Calculated properties

LAK predicts that a two-dimensional crystal of hafnium zirconium selenide (Hf2ZrSe6) has an ionization energy of 6.01 eV. PET-OMat-S (machine-learned potential) predicts that Mg substituting for Sn in Ag6SnSb (space group P4/mmm) (1 in 4) has a substitution energy E_sub of -0.58 eV. r2SCAN+D3(BJ) predicts that a sheet of In2Te5(II) (space group C2/c) (2 layers) has an ionization energy of 5.19 eV. r2SCAN+D3(BJ)-ATM gives a (010) slab of beryllium cadmium selenide (BeCdSe2) (space group Pmc2_1, No. 26) (13.9-Å-thick slab) a calculated band gap Eg of 2.25 eV. r2SCAN+rVV10 gives Sb_S in a sheet of SnSSe (1 of 12 replaced) a total spin magnetic moment of the cell of 1 μB and a largest single-site spin moment (m_max) of 0.348 μB. DFT-HSE06 predicts that a (100)-oriented PbCs2Cl2At2 surface (space group I4/mmm, No. 139) (14.1-Å-thick slab) has a calculated band gap Eg of 3.04 eV. AM05 predicts that a (10-10)-oriented intermetallic Zr6SnBi2 surface (space group P-62m, No. 189) (20.0-Å-thick slab) (remark: doubtful: it includes the strain energy of another functional's geometry) has a surface energy per unit area of 1.47 J m⁻². SevenNet-l3i5 (machine-learned potential) gives a (010)-oriented BaHOBr surface (space group Pnma, No. 62) (6.5-Å-thick slab) a surface energy per unit area of 0.28 J m⁻². AM05 predicts that Ge_Be in wurtzite beryllium monoxide (1 of 36 replaced) (remark: doubtful: it includes the strain energy of another functional's geometry) has a substitution energy E_sub of 7.45 eV. DFT-HSE06 gives a (110) slab of lead tin selenide (Pb3SnSe4) (space group P4/mmm, No. 123) (15.1-Å-thick slab) an ionization energy of 4.33 eV. DFT-HSE06 gives Ga_Ge in hafnium tantalum germanide (HfTa2Ge2) (space group P4/mbm, No. 127) (1 of 12 replaced) a density of electronic states g(E) within roughly 0.4 eV on either side of the Fermi level of 0.204 states/eV per atom. Measurements on GaFe3 (Fm-3m) find an ordered moment of 2.18 μB (for Fe, 298 K, site D). DFT-r2SCAN predicts that D019 GaFe3 has a total spin magnetic moment of the cell of 44.53 μB and a largest single-site spin moment (m_max) of 2.634 μB.